Simulation summary

Q: What does r2SCAN+rVV10 give for the reaction C2H4(g) → C2H4* (addition to dangling bonds; one C atom bonds to each site) at two neighbouring top atoms (bare C and bare C) on 4H-SiC(000-1) that is otherwise covered with H (0.98 nm² supercell)?
A: The change in zero-point energy from the separated reactants to the product is 0.18 eV.

Task: estimate the harmonic transition-state theory on rev-vdW-DF2 result for the reaction SiI2CH3* → SiICH3* + I* on Si-terminated tetragonal WSi2(112) (remark: this method missed its lab check on barriers).
Answer: log10 of the rate constant of the forward reaction in s⁻¹ at 200 °C 8.7, log10 of the rate constant of the forward reaction in s⁻¹ at 300 °C 9.4, log10 of the rate constant of the forward reaction in s⁻¹ at 400 °C 9.8 and log10 of the reverse rate constant in s⁻¹ at 300 °C, per site at unit coverages 5.3